DFT results

When HgCaI₂ (space group #166) (under biaxial strain of +4.5% in the (112̄0) plane) is calculated with DFT-PBEsol, the lowest zone-center optical phonon frequency (negative if imaginary) is 10.17 cm-1, the average high-frequency dielectric constant is 3.807 and the mean long-wavelength refractive index is 1.951. When Ag2AsS3 (space group Imm2) (-1.5% biaxial strain in the (100) plane) is calculated with DFT-PBEsol, the lowest zone-center optical phonon frequency (negative if imaginary) is 37.56 cm-1. When Cu₃Ag₂Ta (space group #99) is calculated with PET-MAD-S 1.6 (machine-learned potential), the lowest zone-center optical phonon frequency (negative if imaginary) is 73.66 cm-1. We ran DFT-HSE06 on ordered NbGa₀.₅Al₁.₅ (space group #166) (under 3 GPa pressure) and found that its lowest zone-center optical phonon frequency (negative if imaginary) is 98.95 cm-1. When ZrHf₂Ba₃O₉ (space group #164) is calculated with DFT-PBEsol, the lowest zone-center optical phonon frequency (negative if imaginary) is 84.56 cm-1, the average high-frequency dielectric constant is 4.821, the mean long-wavelength refractive index is 2.196 and the optical birefringence (extraordinary minus ordinary) is 0.000. When AgBaGe₃ (space group #107) is calculated with rev-vdW-DF2, the lowest zone-center optical phonon frequency (negative if imaginary) is 72.93 cm-1. When ordered Cd₀.₅Hg₀.₅S (space group #115) (under 2 GPa pressure) is calculated with DFT-PBEsol, the lowest zone-center optical phonon frequency (negative if imaginary) is 20.64 cm-1. When Al₂RhZr (space group #123) is calculated with DFT-PBEsol, the lowest zone-center optical phonon frequency (negative if imaginary) is 139.3 cm-1. When Ca₂SrBaP₂O (space group #107) (-0.5% strain applied along the [001] axis) is calculated with MACE-MPA-0 (machine-learned potential), the lowest zone-center optical phonon frequency (negative if imaginary) is 76.25 cm-1. We ran PET-MAD-S 1.6 (machine-learned potential) on Ni₂Mo (space group #71) (at the lattice parameters of MoPt₂) and found that its lowest zone-center optical phonon frequency (negative if imaginary) is 90.57 cm-1. We ran BLYP on AgAuCa₂ (space group #123) and found that its lowest zone-center optical phonon frequency (negative if imaginary) is 45.09 cm-1. We ran DFT-PBEsol on NiSrGeN (space group #129) and found that its lowest zone-center optical phonon frequency (negative if imaginary) is 94.64 cm-1, its basal-plane ρ_e-ph at 300 K is 33.02 micro-ohm cm, its phonon contribution to the c-axis resistivity at 300 K is 70.69 micro-ohm cm, its electron-phonon coupling constant λ is 0.316 and its conduction-electron mean free path at 300 K is 6.913 nm.